Simulation summary

Compound	Space group	Functional	Result
KTlTcCl6	P-31c	r2SCAN+rVV10	formation enthalpy -1.38 eV per atom
Sc6As2Te3Se	C2/m	r2SCAN	number of 5s electrons per tellurium atom in filled states 1.7; centroid of the occupied Te 5s PDOS (EF = 0) -12.47 eV; number of 5p electrons per tellurium atom in filled states 4.7; centroid of the occupied Te 5p PDOS (EF = 0) -4.07 eV; number of 4p electrons per selenium atom in filled states 4.7; centroid of the occupied Se 4p PDOS (EF = 0) -5.25 eV